Relaxed structures from a DFT study of As on Ga's site at the As core of the perfect 60° dislocation in GaAs (F-43m)

They can include metastable forms and reference structures, such as a clean host or a free molecule. Learned potentials proposed many of the starting structures, and made any amorphous part.

The defect in the dipole's cell (As289Ga287, charge +1, net moment 1 μB), relaxed in r2SCAN:
576
Lattice="18.9511 -19.7375 -0.8986 22.6495 19.7375 0.508 0 0 16.0337" pbc="T T T"
As 24.822 -0.431 -0.23
As 23.014 -3.706 0.008
Ga 18.332 -2.877 -0.01
Ga 25.321 -2.868 0.012
Ga 23.183 -6.169 0.139
As 16.09 -3.756 0.081
As 20.643 -16.858 0.211
Ga 23.019 -16.02 0.21
As 23.189 -13.554 0.236
As 25.608 -10.271 0.23
Ga 20.93 -9.451 0.221
As 20.876 -6.99 0.161
As 27.96 -6.919 0.205
Ga 16.277 -6.198 0.221
As 30.338 -3.434 0.188
Ga 16.123 -16.039 0.268
As 16.278 -13.585 0.326
Ga 25.552 -12.76 0.253
Ga 18.581 -12.742 0.266
As 18.627 -10.285 0.266
Ga 27.955 -9.437 0.27
Ga 30.302 -5.991 0.272
Ga 14.076 -9.497 0.388
As 14.026 -7.071 0.402
As 11.135 -0.614 0.392
As 11.788 -10.291 0.513
Ga 11.609 -2.985 0.494
Ga 32.879 -2.739 0.494
Ga 9.47 -6.372 0.632
As 7.161 -7.051 0.729
As 40.425 -0.437 0.665
As 33.501 -0.318 0.737
Ga 35.912 0.443 0.694
As 9.456 -3.987 0.771
As 36.461 2.866 0.838
Ga 5.179 -2.85 0.874
Ga 32.138 3.969 1.008
Ga 34.445 7.039 0.961
As 5.704 -0.433 1.077
Ga 8.12 0.349 1.084
Ga 1.192 0.445 1.051
As 8.818 2.754 1.142
As 29.902 3.112 1.144
As 32.132 6.359 1.06
Ga 27.562 7.075 1.241
Ga 29.814 10.277 1.167
Ga 11.356 3.459 1.271
As 11.315 6.006 1.252
Ga 13.653 6.926 1.328
As 13.659 9.447 1.275
As 27.523 9.496 1.258
Ga 16.005 10.272 1.349
Ga 25.338 13.591 1.338
Ga 25.446 3.744 1.412
As 18.408 6.155 1.408
As 25.314 6.189 1.353
Ga 20.715 6.985 1.403
As 20.674 9.446 1.376
Ga 22.978 10.283 1.35
As 23.034 12.74 1.379
As 16.067 12.76 1.354
Ga 18.427 13.557 1.396
As 25.513 16.044 1.415
As 16.255 2.84 1.465
As 23.21 2.862 1.504
Ga 18.559 3.691 1.493
As 18.624 16.021 1.458
Ga 20.998 16.863 1.466
As 14.449 -0.536 1.552
As 21.361 -0.438 1.748
Ga 16.68 0.395 1.669
Ga 23.619 0.423 1.731
As 28.272 -0.357 1.772
As 19.516 -3.715 2.017
Ga 21.794 -2.878 1.981
As 26.605 -3.655 2.061
Ga 14.938 -2.922 2.072
Ga 28.95 -2.77 2.12
Ga 30.268 0.904 2.065
Ga 19.535 -16.022 2.223
Ga 22.039 -12.731 2.241
As 22.095 -10.266 2.227
Ga 24.425 -9.449 2.223
As 17.425 -7.014 2.227
As 24.391 -6.974 2.159
Ga 19.703 -6.169 2.156
Ga 26.718 -6.135 2.185
As 17.201 -16.887 2.258
As 19.711 -13.564 2.262
Ga 15.184 -12.738 2.346
As 29.12 -10.315 2.294
Ga 17.488 -9.462 2.275
As 31.479 -6.886 2.307
As 15.206 -10.303 2.377
Ga 12.871 -6.273 2.415
As 12.763 -3.857 2.416
Ga 10.639 -9.526 2.539
Ga 33.857 -6.122 2.454
As 34.017 -3.637 2.505
As 10.615 -7.125 2.601
Ga 36.455 -2.864 2.57
As 36.969 -0.433 2.687
Ga 39.35 0.419 2.678
Ga 6.07 -6.207 2.758
Ga 8.442 -3.084 2.815
Ga 32.57 0.73 2.785
As 6.148 -3.775 2.86
Ga 35.463 3.787 2.862
As 35.541 6.209 2.943
As 2.268 -0.412 3.047
As 33.171 3.086 2.98
As 9.042 -0.721 3.101
Ga 4.642 0.442 3.081
As 5.201 2.868 3.108
Ga 7.647 3.629 3.14
Ga 30.996 7.113 3.088
As 30.966 9.516 3.147
Ga 28.76 3.904 3.166
As 7.758 6.118 3.163
As 28.718 6.312 3.227
Ga 10.138 6.895 3.235
As 12.668 2.712 3.312
As 24.114 9.456 3.347
Ga 12.49 10.321 3.259
Ga 26.394 10.305 3.279
As 26.425 12.742 3.328
Ga 13.142 0.246 3.43
As 26.597 2.914 3.422
Ga 14.99 3.642 3.426
As 14.88 6.126 3.356
As 21.884 6.161 3.412
Ga 17.209 6.969 3.398
Ga 24.162 7.007 3.361
As 17.183 9.446 3.362
Ga 19.512 10.265 3.38
As 19.576 12.73 3.397
Ga 21.905 13.565 3.393
Ga 24.436 16.892 3.437
As 19.767 2.86 3.522
Ga 22.041 3.706 3.493
As 22.103 16.023 3.458
As 17.899 -0.442 3.72
Ga 20.16 0.415 3.713
Ga 27.042 0.498 3.724
As 24.821 -0.432 3.779
As 23.015 -3.706 4.015
Ga 18.343 -2.876 4.002
Ga 25.322 -2.868 4.02
Ga 23.184 -6.169 4.147
As 16.107 -3.752 4.09
As 20.643 -16.859 4.219
Ga 23.02 -16.021 4.215
As 23.189 -13.555 4.244
As 25.607 -10.27 4.238
Ga 20.931 -9.451 4.229
As 20.877 -6.99 4.168
As 27.96 -6.919 4.214
Ga 16.273 -6.194 4.229
As 30.338 -3.434 4.197
Ga 16.124 -16.043 4.276
As 16.28 -13.589 4.333
Ga 25.551 -12.759 4.26
Ga 18.581 -12.742 4.273
As 18.628 -10.286 4.273
Ga 27.955 -9.438 4.279
Ga 30.302 -5.991 4.28
Ga 14.073 -9.489 4.392
As 14.019 -7.065 4.395
Ga 11.642 -3.011 4.422
As 11.136 -0.64 4.394
As 11.788 -10.291 4.519
Ga 32.878 -2.739 4.502
Ga 9.471 -6.369 4.63
As 7.162 -7.05 4.734
As 40.426 -0.437 4.673
As 33.501 -0.317 4.745
Ga 35.912 0.443 4.702
As 9.472 -3.986 4.759
As 36.461 2.866 4.846
Ga 5.159 -2.851 4.888
Ga 32.138 3.968 5.016
Ga 34.445 7.039 4.969
As 5.704 -0.436 5.085
Ga 8.126 0.343 5.078
Ga 1.193 0.443 5.057
As 8.818 2.751 5.148
As 32.132 6.357 5.068
As 29.902 3.111 5.152
Ga 27.562 7.074 5.249
Ga 29.813 10.278 5.172
Ga 11.354 3.459 5.275
As 11.315 6.006 5.26
Ga 13.653 6.927 5.336
As 13.66 9.447 5.284
As 27.523 9.495 5.266
Ga 25.331 13.589 5.349
Ga 25.445 3.743 5.421
As 18.407 6.154 5.416
As 25.314 6.188 5.361
Ga 20.713 6.983 5.412
As 20.671 9.444 5.385
Ga 16.005 10.273 5.357
Ga 22.975 10.281 5.36
As 23.029 12.738 5.389
As 16.068 12.761 5.363
Ga 18.429 13.557 5.406
As 25.499 16.042 5.43
As 16.253 2.838 5.472
As 23.21 2.861 5.513
Ga 18.557 3.69 5.5
As 18.627 16.021 5.467
Ga 21.003 16.863 5.476
As 14.443 -0.538 5.553
Ga 16.675 0.392 5.675
Ga 23.619 0.423 5.741
As 21.362 -0.439 5.758
As 28.272 -0.357 5.781
As 19.525 -3.716 6.026
Ga 21.8 -2.879 5.991
As 26.603 -3.655 6.07
Ga 14.94 -2.921 6.071
Ga 28.949 -2.77 6.128
Ga 30.267 0.903 6.073
Ga 19.534 -16.021 6.231
Ga 22.039 -12.731 6.249
As 22.094 -10.266 6.236
Ga 24.424 -9.45 6.232
As 17.427 -7.016 6.23
As 24.39 -6.974 6.168
Ga 19.705 -6.17 6.164
Ga 26.718 -6.135 6.194
As 17.2 -16.885 6.268
As 19.71 -13.563 6.271
Ga 15.185 -12.742 6.35
As 29.12 -10.317 6.303
Ga 17.489 -9.463 6.281
As 31.478 -6.886 6.316
As 15.208 -10.309 6.374
Ga 12.873 -6.277 6.413
As 12.763 -3.863 6.381
Ga 10.64 -9.527 6.545
Ga 33.857 -6.122 6.462
As 34.017 -3.637 6.513
As 10.616 -7.127 6.602
Ga 36.454 -2.863 6.577
As 36.969 -0.433 6.695
Ga 39.351 0.419 6.686
Ga 6.071 -6.207 6.76
Ga 8.448 -3.087 6.795
Ga 32.569 0.73 6.794
As 6.153 -3.775 6.863
Ga 35.463 3.785 6.87
As 33.171 3.085 6.989
As 35.542 6.208 6.95
As 9.043 -0.721 7.102
As 2.265 -0.412 7.056
Ga 4.637 0.443 7.082
As 5.2 2.868 7.116
Ga 7.644 3.631 7.142
Ga 30.996 7.112 7.096
Ga 28.76 3.903 7.174
As 7.757 6.119 7.169
As 28.718 6.311 7.235
Ga 10.138 6.892 7.243
As 30.966 9.515 7.152
As 12.666 2.711 7.317
Ga 12.489 10.32 7.267
Ga 26.394 10.305 7.286
As 26.426 12.742 7.336
Ga 13.137 0.245 7.427
As 26.597 2.914 7.431
Ga 14.99 3.64 7.432
As 14.879 6.124 7.364
As 21.883 6.16 7.421
Ga 17.209 6.968 7.407
Ga 24.162 7.007 7.37
As 17.182 9.444 7.371
As 24.114 9.456 7.356
Ga 19.512 10.264 7.39
As 19.576 12.729 7.408
Ga 21.905 13.564 7.405
As 19.765 2.859 7.53
Ga 22.04 3.704 7.501
As 22.103 16.022 7.472
Ga 24.437 16.891 7.455
As 17.894 -0.446 7.727
Ga 20.157 0.413 7.721
Ga 27.042 0.498 7.733
As 24.822 -0.432 7.788
As 23.015 -3.706 8.028
Ga 18.347 -2.878 8.007
Ga 25.321 -2.869 8.031
As 16.111 -3.758 8.087
As 20.642 -16.857 8.227
Ga 23.019 -16.019 8.222
As 25.607 -10.271 8.247
Ga 20.93 -9.451 8.238
As 20.876 -6.99 8.178
As 27.96 -6.919 8.222
Ga 16.28 -6.199 8.234
Ga 23.183 -6.169 8.157
As 30.338 -3.434 8.205
Ga 16.123 -16.039 8.285
As 16.278 -13.584 8.343
As 23.188 -13.554 8.252
Ga 25.551 -12.76 8.268
Ga 18.58 -12.742 8.282
As 18.626 -10.285 8.282
Ga 27.954 -9.438 8.287
Ga 30.302 -5.991 8.288
Ga 14.08 -9.506 8.392
As 14.031 -7.084 8.383
Ga 11.631 -3.008 8.365
As 11.134 -0.639 8.403
As 11.79 -10.295 8.523
Ga 32.878 -2.739 8.51
Ga 9.472 -6.374 8.627
As 7.163 -7.052 8.738
As 9.476 -3.989 8.746
As 40.425 -0.437 8.682
Ga 35.912 0.443 8.711
As 33.501 -0.318 8.754
Ga 5.182 -2.854 8.9
As 36.461 2.866 8.855
Ga 32.138 3.968 9.025
Ga 34.446 7.036 8.976
As 5.696 -0.434 9.091
Ga 1.192 0.445 9.065
Ga 8.103 0.358 9.058
As 32.132 6.358 9.077
As 8.813 2.756 9.153
As 29.902 3.111 9.161
Ga 29.815 10.276 9.178
Ga 11.35 3.451 9.281
As 11.315 6.001 9.27
Ga 13.652 6.923 9.345
Ga 27.562 7.075 9.256
As 13.659 9.444 9.293
As 27.524 9.496 9.273
Ga 25.445 3.743 9.429
As 18.405 6.151 9.425
As 25.314 6.188 9.369
Ga 20.713 6.982 9.421
As 20.672 9.443 9.394
Ga 16.004 10.271 9.366
Ga 22.977 10.281 9.369
As 23.034 12.739 9.399
As 16.066 12.759 9.371
Ga 18.427 13.556 9.414
Ga 25.337 13.59 9.359
As 25.515 16.043 9.444
As 16.249 2.832 9.48
As 23.21 2.861 9.521
Ga 18.554 3.686 9.509
As 18.623 16.02 9.476
Ga 20.997 16.863 9.484
As 14.435 -0.552 9.559
Ga 16.67 0.385 9.684
Ga 23.619 0.422 9.748
As 21.361 -0.44 9.766
As 28.273 -0.357 9.789
As 19.517 -3.716 10.04
Ga 21.794 -2.879 10.002
As 26.605 -3.656 10.079
Ga 14.958 -2.928 10.071
Ga 28.95 -2.77 10.137
Ga 30.268 0.904 10.082
Ga 19.534 -16.021 10.239
As 22.094 -10.266 10.245
Ga 24.424 -9.45 10.241
As 17.425 -7.016 10.242
As 24.39 -6.975 10.177
Ga 19.704 -6.17 10.174
Ga 26.718 -6.135 10.202
As 17.2 -16.885 10.276
As 19.71 -13.563 10.279
Ga 22.039 -12.731 10.257
As 29.119 -10.317 10.311
Ga 17.488 -9.463 10.292
As 31.478 -6.887 10.324
As 12.788 -3.932 10.275
Ga 15.184 -12.736 10.363
As 15.204 -10.301 10.391
Ga 12.886 -6.341 10.407
Ga 33.856 -6.123 10.47
As 34.016 -3.637 10.522
Ga 10.64 -9.543 10.551
As 10.619 -7.14 10.596
Ga 36.452 -2.863 10.586
As 36.969 -0.432 10.704
Ga 39.35 0.42 10.695
Ga 6.083 -6.207 10.767
Ga 8.485 -3.069 10.777
Ga 32.57 0.73 10.802
As 6.187 -3.774 10.883
Ga 35.463 3.786 10.879
As 33.172 3.085 10.997
As 35.541 6.209 10.96
As 9.002 -0.692 11.105
As 2.265 -0.411 11.064
Ga 4.636 0.448 11.092
As 5.198 2.871 11.124
Ga 30.995 7.111 11.105
Ga 7.642 3.63 11.153
Ga 28.76 3.904 11.183
As 7.758 6.118 11.178
As 28.717 6.312 11.244
As 30.965 9.514 11.16
As 12.656 2.697 11.334
Ga 10.138 6.892 11.251
Ga 12.489 10.32 11.275
Ga 26.4 10.308 11.295
As 26.435 12.746 11.346
Ga 13.154 0.235 11.449
As 26.597 2.915 11.439
Ga 14.987 3.63 11.444
As 14.876 6.116 11.373
As 21.885 6.161 11.429
Ga 17.206 6.963 11.416
Ga 24.164 7.009 11.378
As 17.18 9.441 11.379
As 24.119 9.458 11.365
Ga 19.51 10.262 11.398
As 19.575 12.728 11.415
Ga 21.904 13.564 11.412
As 19.766 2.858 11.538
Ga 22.041 3.705 11.509
As 22.101 16.022 11.478
Ga 24.434 16.892 11.458
As 17.896 -0.446 11.733
Ga 20.159 0.413 11.729
Ga 27.043 0.498 11.741
As 24.822 -0.432 11.796
As 23.015 -3.707 12.036
Ga 18.332 -2.877 12.021
Ga 25.322 -2.868 12.039
As 16.09 -3.757 12.107
As 20.642 -16.857 12.236
Ga 23.019 -16.019 12.233
Ga 20.931 -9.452 12.247
As 20.877 -6.991 12.186
As 27.96 -6.919 12.231
Ga 16.278 -6.198 12.246
Ga 23.184 -6.17 12.165
As 30.338 -3.434 12.213
Ga 16.123 -16.039 12.294
As 23.188 -13.554 12.261
Ga 25.552 -12.761 12.277
Ga 18.581 -12.742 12.291
As 18.627 -10.286 12.291
As 25.608 -10.271 12.255
Ga 27.954 -9.438 12.296
Ga 30.302 -5.991 12.297
As 16.278 -13.585 12.352
Ga 14.074 -9.494 12.412
As 14.022 -7.066 12.415
As 11.069 -0.571 12.405
As 11.788 -10.293 12.536
As 11.72 -3.002 12.46
Ga 32.877 -2.739 12.519
Ga 9.529 -6.377 12.638
As 7.197 -7.016 12.748
As 40.425 -0.436 12.69
Ga 35.912 0.444 12.719
As 9.507 -3.951 12.77
As 33.501 -0.318 12.762
Ga 5.171 -2.851 12.901
As 36.461 2.867 12.863
Ga 32.138 3.968 13.033
Ga 34.446 7.036 12.986
As 5.686 -0.431 13.104
Ga 1.192 0.446 13.075
Ga 8.087 0.357 13.105
As 32.132 6.358 13.085
As 8.81 2.753 13.166
As 29.902 3.111 13.169
Ga 29.834 10.299 13.188
Ga 11.352 3.456 13.3
As 11.313 6.005 13.278
Ga 27.57 7.086 13.266
As 13.659 9.445 13.3
As 27.539 9.512 13.282
Ga 25.448 3.748 13.437
As 18.405 6.15 13.433
As 25.321 6.196 13.378
Ga 13.652 6.924 13.353
Ga 20.713 6.982 13.428
As 20.672 9.443 13.401
Ga 16.004 10.271 13.374
Ga 22.977 10.281 13.376
As 23.033 12.739 13.405
As 16.066 12.759 13.379
Ga 18.427 13.556 13.422
Ga 25.336 13.591 13.365
As 25.509 16.043 13.445
As 16.25 2.831 13.491
As 23.213 2.864 13.529
Ga 18.556 3.685 13.517
As 18.623 16.021 13.483
Ga 20.997 16.864 13.492
As 14.431 -0.543 13.575
Ga 16.674 0.385 13.689
As 21.363 -0.438 13.774
As 28.273 -0.357 13.798
Ga 23.621 0.425 13.756
As 19.516 -3.715 14.044
Ga 21.794 -2.878 14.008
As 26.605 -3.655 14.087
Ga 14.931 -2.922 14.091
Ga 28.95 -2.77 14.146
Ga 30.268 0.904 14.091
Ga 19.535 -16.021 14.249
Ga 24.425 -9.45 14.249
As 24.391 -6.975 14.185
Ga 19.704 -6.17 14.182
Ga 26.718 -6.135 14.21
As 17.2 -16.885 14.285
As 19.71 -13.563 14.288
Ga 22.039 -12.731 14.267
As 22.095 -10.266 14.253
As 29.119 -10.316 14.319
Ga 17.488 -9.463 14.3
As 17.426 -7.015 14.251
As 31.478 -6.886 14.332
Ga 15.184 -12.737 14.37
As 15.205 -10.301 14.4
Ga 12.874 -6.322 14.447
Ga 33.856 -6.122 14.479
As 34.016 -3.637 14.53
Ga 10.639 -9.537 14.564
As 10.613 -7.133 14.635
As 12.764 -3.893 14.55
Ga 36.453 -2.863 14.594
As 36.969 -0.432 14.712
Ga 39.35 0.42 14.703
Ga 6.085 -6.205 14.78
Ga 32.57 0.73 14.81
As 6.179 -3.773 14.87
Ga 8.471 -3.049 14.86
Ga 35.463 3.786 14.888
As 33.172 3.086 15.006
As 35.541 6.209 14.969
As 9.043 -0.692 15.128
As 2.264 -0.411 15.074
Ga 4.634 0.448 15.112
As 5.198 2.871 15.134
Ga 30.996 7.112 15.112
Ga 7.643 3.63 15.169
Ga 28.76 3.905 15.191
As 7.758 6.118 15.188
As 30.965 9.516 15.173
As 12.67 2.711 15.34
As 28.718 6.313 15.252
Ga 10.138 6.894 15.261
Ga 12.489 10.32 15.284
Ga 26.4 10.309 15.302
As 26.597 2.915 15.447
As 14.88 6.125 15.381
As 21.885 6.162 15.437
Ga 17.209 6.968 15.424
Ga 24.164 7.009 15.386
As 17.182 9.445 15.387
As 24.119 9.459 15.372
Ga 19.512 10.264 15.405
As 19.575 12.73 15.423
As 26.436 12.747 15.35
Ga 21.904 13.565 15.419
Ga 13.159 0.247 15.474
As 19.766 2.859 15.547
Ga 14.992 3.642 15.453
Ga 22.041 3.706 15.518
As 22.101 16.023 15.485
Ga 24.434 16.893 15.465
As 17.894 -0.444 15.743
Ga 20.158 0.413 15.736
Ga 27.043 0.499 15.749
